Simulation summary

hexagonal MoC (molybdenum monocarbide) (P$\bar{6}$m2, #187), manganese impurity atoms dissolved, chemical potentials bounded by the elemental phases or spontaneous vacancy formation, competing compounds not considered by RPBE on r2SCAN geometries (remark: the same calculation in r2SCAN missed its lab check) -> activation energy for Mo-vacancy-mediated diffusion at equilibrium under Mo-rich conditions, referenced to the most stable site 8.45 eV, equilibrium E$_{a}$ for C-vacancy-assisted diffusion from the ground-state site, Mo-rich 6.56 eV, equilibrium E$_{a}$ for Mo-vacancy-assisted diffusion from the ground-state site, C-rich 8.08 eV, activation energy for C-vacancy-mediated diffusion at equilibrium under C-rich conditions, referenced to the most stable site 7.66 eV
orthorhombic Mo$_{2}$C (molybdenum hemicarbide) (Pbcn, #60), bismuth impurity atoms dissolved, chemical potentials bounded by the elemental phases or spontaneous vacancy formation, competing compounds not considered by r²SCAN (remark: this method missed its lab check; this route is in doubt) -> activation energy for Mo-vacancy-mediated diffusion at equilibrium under Mo-rich conditions, referenced to the most stable site 4.47 eV, equilibrium E$_{a}$ for Mo-vacancy-assisted diffusion from the ground-state site, C-rich 4.22 eV
Mo3Si (Pm-3n), dissolved W, rich limits set by the pure elements or spontaneous vacancies, ignoring other compounds by RPBE on r2SCAN geometries (remark: the same calculation in r2SCAN missed its lab check; this route is in doubt) -> activation energy for Mo-vacancy-mediated diffusion at equilibrium under Mo-rich conditions, referenced to the most stable site 5.00 eV, equilibrium E$_{a}$ for Mo-vacancy-assisted diffusion from the ground-state site, Si-rich 4.59 eV
orthorhombic MoN (molybdenum mononitride) (Pnma, #62), tin impurity atoms dissolved, chemical potentials bounded by the elemental phases or spontaneous vacancy formation, competing compounds not considered by r²SCAN (remark: this method missed its lab check; the perfect host can distort, which makes this less sure; this route is in doubt) -> activation energy for Mo-vacancy-mediated diffusion at equilibrium under Mo-rich conditions, referenced to the most stable site 2.88 eV, equilibrium E$_{a}$ for Mo-vacancy-assisted diffusion from the ground-state site, N-rich 1.86 eV